Q: What does r2SCAN+rVV10 with HSE06 band edges give for Au (111) bonded to LaInO$_3$ (100)?
A: The electron barrier height is 2.01 eV.

Q: What does r2SCAN with HSE06 band edges give for the ZrGe/AlN (000$\bar{1}$) metal-semiconductor junction (remark: this method failed its lab check)?
A: The electron barrier height is 2.17 eV and the hole barrier height is 3.44 eV.